Computed values

## monoclinic (P21/c) Hf0.5Zr0.5O2 with Mg on 3.12% of the cation sites and compensating vacancies on 1.56% of the O sites, stress-free, one quasi-random Zr16Hf15MgO63 cell
HSE06 results
remark: not checked against measurements
shortest pseudocubic lattice parameter: 5.142 Å
middle pseudocubic lattice parameter: 5.180 Å
maximum pseudocubic lattice parameter: 5.308 Å

## t-phase (P42/nmc) Hf₀.₅Zr₀.₅O₂ with La dopants on 6.25% of cation sites and both compensating (1.56%) and uncompensated (3.12%) vacancies on the O sublattice, stress-free, one quasi-random Hf15Zr15La2O61 cell
LDA results
remark: not checked against measurements; the tetragonal cell is distorted, and is tetragonal only on average
shortest pseudocubic lattice parameter: 5.062 Å
middle pseudocubic lattice parameter: 5.064 Å
maximum pseudocubic lattice parameter: 5.121 Å

## Al:Hf₀.₅Zr₀.₅O₂, monoclinic P21/c, with Al on 6.25% of cation sites, compensating V_O on 1.56% and uncompensated V_O on 3.12% of O sites, stress-free, one quasi-random Hf15Zr15Al2O61 cell
r2SCAN results
remark: not checked against measurements
shortest pseudocubic lattice parameter: 5.120 Å
middle pseudocubic lattice parameter: 5.161 Å
maximum pseudocubic lattice parameter: 5.294 Å

## Ga-doped tetragonal (P42/nmc) Hf₀.₅Zr₀.₅O₂ with Ga on 6.25% of cation sites and compensating vacancies on 1.56% of O sites, clamped to the polar phase's (111) plane at +3% biaxial strain, in its own lowest orientation, one quasi-random Hf15Zr15Ga2O63 cell
r2SCAN results
remark: not checked against measurements; the tetragonal cell is distorted, and is tetragonal only on average
shortest pseudocubic lattice parameter: 5.105 Å
middle pseudocubic lattice parameter: 5.123 Å
maximum pseudocubic lattice parameter: 5.266 Å